HfZrS2Se2 (space group Cm), +2% uniaxial strain along [010] / HSE06+D3 / V/N: 25 Å³/atom
NbNiAs (space group P-62m) / MACE-MPA-0 (machine-learned potential) / formation energy per atom: -0.5 eV/atom
PdNi2Al (space group P4/mmm), under uniaxial strain of -1.5% in the [001] direction, other dimensions fixed / HISS (remark: doubtful: it relaxed to a cell whose proportions differ from the given one's by over 8%) / DOS within ~0.2 eV of EF: 0.252 states/eV per atom / spin polarisation near the Fermi level: -34.91 % / largest atomic spin magnetic moment: 0.538 μB / elastic strain energy: 115.0 meV/atom / stress along the uniaxial loading direction (positive for tension): 9.884 GPa
CoIn (space group Pm-3m), with the lattice vectors of RhIn / PBEsol / DOS within ~0.2 eV of EF: 0.968 states/eV per atom / average Fermi velocity: 3.226 10⁵ m/s / spin polarisation near the Fermi level: -12.65 % / largest atomic spin magnetic moment: 0.612 μB
Ca2SnSeS2 (space group C2) / PBEsol / longitudinal acoustic velocity (polycrystalline average): 5.088 km s⁻¹ / polycrystalline transverse sound velocity: 2.894 km s⁻¹ / Debye temperature ΘD from the average sound velocity: 332.0 K
BeAg2TiS4 (space group I-42m), -1% [100] uniaxial strain / TPSSh / calculated direct gap Eg,dir: 1.969 eV / elastic strain energy: 0.228 meV/atom / stress along the uniaxial loading direction (positive for tension): -0.336 GPa
MgZnTe2 (space group P-4m2), +1.5% (100) biaxial strain / LDA / elastic strain energy: 3.222 meV/atom / mean in-plane stress σ∥ (positive = tensile): 1.246 GPa
VPt (space group Cmmm) / PBEsol / formation energy per atom: -0.5 eV/atom
YGe2TaO8 (space group I-4m2) / HSE06 / calculated band gap: 5.3 eV
Ni5ZnSe (space group P4/mmm) / SevenNet-l3i5 (machine-learned potential) / formation energy per atom: -0.1 eV/atom
Na2ScO6Br (space group R-3) / PBEsol (remark: doubtful: two programs disagree under PBEsol) / calculated band gap: 0.8 eV
PtRuCuAl (space group P42/mmc) / PBEsol / V/N: 13 Å³/atom